First-principles data

a-InGaZnO4 model prepared by cooling at 3 K/ps, Zn atom (bonded to 5 O; 2.53 Å from the defect) at interstitial H (charge -1; as H on metal; nearest metals Ga at 1.6 Å, Zn at 1.8 Å, Zn at 2.5 Å, Ga at 2.6 Å and Zn at 2.7 Å) / HSE06 on r2SCAN geometries (remark: such values missed their lab check; a learned potential made the glass; usually not the lowest form at this charge) / ⁶⁷Zn NMR quadrupolar coupling parameter C_Q 17.3 MHz